Compound & Symmetry & Case & Functional & Remark & Result \\
\hline
beta-MoSi$_2$ & P6$_2$22 & -3% uniaxial strain along [0001] & SOGGA11 & - & E(ε) − E(0) 12.69 meV atom⁻¹; uniaxial tensile stress (negative in compression) -10.15 GPa \\
As$_4$SeO$_7$ & P$\bar{1}$ & - & r2SCAN+D4 & doubtful: it includes the strain energy of another functional's geometry & enthalpy of formation -1.09 eV atom⁻¹ \\
LaTeSe2O & #129 & - & DFT (LDA) & - & calculated energy gap 0.00 eV \\
Mn$_3$Co$_3$Ni$_4$ & P3m1 & - & DFT-PBEsol & - & N(E) within ~0.2 eV of E$_F$ 1.345 states/eV per atom; spin polarization around the Fermi energy -19.32 %; largest single-site spin moment (m$_{max}$) 1.646 μ_B \\
cubic perovskite CsMgF$_3$ & - & started as I4/mcm & r2SCAN+D3(BJ)-ATM & - & calculated energy gap 8.06 eV \\
Hf$_2$VS$_6$ & R$\bar{3}$ & - & r2SCAN+rVV10 & - & spin polarization around the Fermi energy 93.04 %; largest single-site spin moment (m$_{max}$) 1.206 μ_B \\
YF3 & Pmmn & - & DD-r2SCANH & - & calculated lowest direct bandgap 11.57 eV \\
K$_2$LiBi & Cmcm & - & optPBE-vdW & - & enthalpy of formation -0.49 eV atom⁻¹ \\